1. B2NiTa (Pnma): r2SCAN meta-GGA incompressibility 302 GPa
2. BaO6TaV (P2_1): r2SCAN+rVV10 formation energy -3.09 eV atom⁻¹
3. zinc-blende GeSi (F-43m): a model fitted to full electron-phonon transport (PBEsol, on bands fitted to HSE06's) maximum n-type power factor (direction-averaged, from a model fitted to full matrix elements) 82 μW/(cm K²)
4. AsGa4Sb3 (P-43m): HSE06 hybrid DFT theoretical Eg^dir 0.71 eV, theoretical SOC-corrected band gap 0.25 eV [experiment: GaAs0.25Sb0.75 (alloy, F-43m): band gap 0.68 eV (polycrystal, 300 K, optical)]